First-principles data

When the (Ta_Hf + F_O) complex in ordered Hf0.5Zr0.5O2 in #7 (polar orthorhombic phase, Hf and Zr in alternate (001) planes, charge -1, spin 1/2, on the O site with 2 Hf and 2 Zr at a mean 2.19 Å, about C1 symmetry, nucleus: Zr with 6 O at 1.99 to 2.29 Å and 1 F at 2.33 Å, 3.88 Å from the atom with the most spin) is calculated with DD-PBE0 on HSE06 geometries (remark: this charge is never the stable one), the spin density integrated over the atom's Voronoi cell is 0.013 electrons.
We ran r²SCAN+rVV10//rev-vdW-DF2 on the surface reaction CpAl(CH3CH(CH2)CH3)2(ads) → Al(CH3CH(CH2)CH3)2(ads) + Cp(ads) on Al/Ru-terminated RuAl(110) (remark: this method puts whole depositions too far uphill; an adsorbate's ring lies on the surface, and has nearly left its metal; the slab's lower magnetic state isn't used) and found that its surface reaction energy ΔE, each adsorbate in its own cell is -0.32 eV.
We ran binary-encounter-Bethe (BEB) theory on Hartree-Fock orbitals with an ωB97M-V threshold on gaseous AlMe3(PH3) (name: trimethyl(phosphine)aluminium) (remark: this method missed its lab check) and found that its peak electron-impact TICS is 17.5 Å².
We ran rev-vdW-DF2//r²SCAN+rVV10 on the reaction O-H* + O-Ge(OH)3* → (O)2Ge(OH)2* + H2O (condensation; following O-H* + GeCl4 → O-GeCl3* + HCl and then O-GeCl3* + H2O → O-GeCl2(OH)* + HCl and then O-GeCl2(OH)* + H2O → O-GeCl(OH)2* + HCl and then O-GeCl(OH)2* + H2O → O-Ge(OH)3* + HCl; the grafted Ge is bonded to one O of the surface) on a-SiO2 (4.1 OH/nm²) (1.45 nm² cell) (remark: not checked against measurements; one patch of a glass that a learned potential made) and found that its energy of reaction including desorption of the gaseous product is 0.36 eV.